First-principles data

Within r²SCAN, triclinic Mn2Si3O8 (No. 2) is found to have a modulus of rigidity (G) of 22 GPa and a Young modulus of 60 GPa.

Mn3FeIr2 (Amm2) was studied in r²SCAN, where its modulus of rigidity (G) equals 100 GPa and its Young modulus equals 249 GPa.

Within r²SCAN, Fe3CoIr2 (P-3m1) is found to have a modulus of rigidity (G) of 84 GPa and a Young modulus of 225 GPa.

rhombohedral Sr7Sc6ZrO18 (No. 148) was studied in r²SCAN, where its modulus of rigidity (G) equals 24 GPa and its Young modulus equals 67 GPa.